Computed values

SevenNet-l3i5 (machine-learned potential) predicts that orthorhombic cadmium mercury fluoride (Cd2HgF6) (Immm) (under biaxial strain of +2% in the (100) plane, other dimensions fixed) has an energy relative to the unstrained cell of 6.696 meV/atom and a mean in-plane stress, positive in tension of 3.597 GPa.

PET-OMat-S (machine-learned potential) gives GaAl2N3 (P3m1) (-1% biaxial strain in the (11-20) plane) a volume of 10.8 Å³ per atom.